second transition state in the aqueous cleavage of the Si-C bond of Si(OH)3-CH2NH2 (a cluster model of a low-k film, as made or after a plasma) by HF, 3 further explicit waters, etchant at 1 mol/L, associative path; at this point: Si-C breaks and H transfer / ωB97M-V/SMD//B3LYP-D4 / Si-C Wiberg bond order (bond to the leaving group) 0.17 / intrinsic atomic orbital charge on the central Si 1.94 e / intrinsic atomic orbital charge on the leaving C -0.69 e